1. Ba2SrO3 (P-3m1), at 2 GPa: HSE06@PBE computed smallest valence-to-conduction band gap at the same k-point 3.900 eV